Simulation summary

With B3LYP, we obtain for Cs5P5Se12 (P-4) a formation energy of -0.70 eV/atom.
Calculations on BiMg2VO6 (Pnma) with r2SCAN yield a formation energy of -2.48 eV/atom.
In experiments on BaO2 (I4/mmm), the formation enthalpy is -634.3 kJ/mol (single crystal, 298 K). Calculations on tetragonal BaO2 (I4/mmm) with r2SCANh yield a formation energy of -2.08 eV/atom.
Calculations on orthorhombic europium manganite with r2SCAN yield a formation energy of -2.77 eV/atom.
Measurements on LaSi2 (I41/amd) find a formation enthalpy of -183 kJ/mol, or -0.633 eV/atom (298 K). With r2SCAN+D4, we obtain for α-ThSi2-type lanthanum disilicide (I4_1/amd) a formation energy of -0.72 eV/atom.
Experimentally, RbBO2 (R-3c) has a formation enthalpy of -971 kJ/mol (298 K). Calculations on rubidium metaborate (R-3c) with HSE06+D3 yield a formation energy of -2.41 eV/atom.
In experiments on FeSi (P213), the formation enthalpy is -19.2 kcal/mol (FeSi type). Calculations on epsilon-iron monosilicide (P2_13) with r2SCANh yield a formation energy of -0.15 eV/atom.
With r2SCAN+D4, we obtain for CsBi4Te6 (C2/m) a formation energy of -0.43 eV/atom.